First-principles data

| Formula | Space group | Case | Functional | Remark | Result |
|---|---|---|---|---|---|
| rock salt Al0.75Sc0.25N with P on 4.17% of the anion sites | - | stress-free, one quasi-random Al36Sc12P2N46 cell | HSE06 on r²SCAN+rVV10 geometries | the same calculation in r2SCAN+rVV10 missed its lab check | energy relative to the wurtzite phase 248.3 meV per formula unit |
| the aqueous cleavage of the Si-C bond of SiF3-CH=CH2 (a cluster model of a low-k film, as made or after a plasma) by OH⁻ | - | 3 further explicit waters, etchant at 1 mol/L, an alternative to the lowest path found, associative path | r²SCAN-D4/SMD//B3LYP-D4 | this method missed its lab check; rough, as a constrained structure stands in for a saddle | activation free energy at 25 °C (largest rise from the reactants or any earlier minimum) 111.4 kJ mol⁻¹ |
| 4H-carborundum | P6_3mc | gallium-for-silicon substitution neighboring a phosphorus-for-silicon substitution, 4H polytype, charge 0, on the Si site with 4 C at 1.89 to 1.90 Å and the Si site with 4 C at 1.88 to 1.89 Å, atom: C with 1 P at 1.78 Å, 2 Si at 1.88 Å and 1 Ga at 2.03 Å, 1.8 Å from the defect | HSE06 ΔSCF on r²SCAN geometries | such values missed their lab check | C 1s binding energy shift with respect to the corresponding site in the pristine bulk 0.23 eV; C 1s BE shift referenced to the mean over C sites in the pristine host 0.26 eV |
| Ir(111), with a quarter layer of O in fcc hollows (2×2) | - | band of the bend of CH bonded to two C, Ir and Pt (mixed with the C-C stretch of CH bonded to two C and Pt; C-C stretch of CH2 bonded to C and Ir; the highest in wavenumber of 4 such; one mode per cell) at the reacting site after the step Pt(MeCp)Me3 → C9H15Pt* + H* (Pt(MeCp)Me3 dissociates at a C-H bond of the ring's methyl), 1.0 nm² cell | r²SCAN+rVV10 | not checked against measurements; the product may have lower forms | out-of-plane IR intensity per cell 1.4 km/mol |